Computed values

r²SCAN gives Ni$_{6}$Ge$_{2}$B (P-62m, #189) a net magnetization of 0.00 Bohr magnetons per atom.
PBE gives V7Pd (Pm-3) a net magnetization of 0.00 Bohr magnetons per atom.
r²SCAN gives hexagonal Gd$_{2}$O$_{2}$S a net magnetization of 0.00 Bohr magnetons per atom.
r²SCAN+rVV10 gives AcBiPo (I4/mmm) a net magnetization of 0.00 Bohr magnetons per atom.